[r²SCAN+rVV10] LaGeO2(PO4) [P21/c]: energy of formation = -2.8 eV/atom
[r2SCAN] ZrMgYN3 [Cmcm]: net moment = 0.0 μB/atom
[r²SCAN+U with independent particles and HSE06's gap, at 589 nm] MnF3 [C2/c], gap: HSE06, wavelength: 589, thickness: 500: refractive index at 589 nm, if that lies below the direct gap = 1.88, birefringence at 589 nm, if that lies below the direct gap = 0.240
[r²SCAN+U] PdMnTeO6 [P312]: volume = 11 Å³/atom
[r2SCAN] Nb2O3 [R-3c]: volume = 12 Å³/atom
[r2SCAN] TcCrBiSrO6 [R3]: energy of formation = -2.1 eV/atom
[r²SCAN+rVV10] Zr2As2Te [P2/m], spin-unpolarized: energy of formation = -1.1 eV/atom
[PBEsol+DMFT at 600 K with a fixed double counting] CoPdGe [Cmcm], double counting: fixed, bands: pbesol, kelvin: 600: magnetic ions' share of the states at the poorer edge of the gap by DMFT, taken as 0 if there is no gap or a wide band sets it = 0.00 %
[r2SCAN] VCuRb2O4 [Pnma]: net moment = 0.0 μB/atom
[r²SCAN+U] V12La11O36 [P1]: density = 6.31 g/cm³, energy above competing phases = 12 meV/atom
[r2SCAN] Sn3Ti [Cmce], spin-unpolarized: density = 6.65 g/cm³, cohesive energy = 3.65 eV/atom, states at Fermi level = 0.678 per eV per atom
[PBEsol] InPd [P2_13]: shear modulus = 39 GPa, Young's modulus = 106 GPa
[r²SCAN+U] ScNi2BiO6 [Pmc2_1]: bulk modulus = 170 GPa
[PBEsol] Al2AgFe3B3 [Cmcm]: energy of formation = -0.4 eV/atom
[r²SCAN+U] MnCuAsO4 [Cmcm]: energy of formation = -1.5 eV/atom
[HSE06] AlFeLiH6 [R3]: computed least direct gap = 4.11 eV
[r2SCAN] YSiBO5 [P-1]: volume = 9 Å³/atom
[r2SCAN] Ag2Se [Cmcm], spin-unpolarized: energy of formation = -0.1 eV/atom; vs experimental value: Ag2Se (P212121): formation enthalpy = -9 kcal/mol (298 K)
[r²SCAN+rVV10] PdCuTe3 [P-3m1]: density = 7.57 g/cm³, energy above competing phases = 5 meV/atom, cohesive energy = 3.45 eV/atom, states at Fermi level = 0.43 per eV per atom
[r2SCAN] CoTa2B2 (011) [Immm]: work function = 3.8 eV
[r2SCAN] Ca4As6O19 [I23]: density = 4.63 g/cm³, energy above competing phases = 91 meV/atom, cohesive energy = 4.72 eV/atom
[r2SCAN] Ba3SiSe5 [P63mc], (10-11) surface (remark: may be polar): surface energy = 0.5 J/m2
[HSE06] Zr3Hf6GeO20 [P-42m]: volume = 11 Å³/atom
[r²SCAN+U] Fe3NiO5F [P2_1]: volume = 10 Å³/atom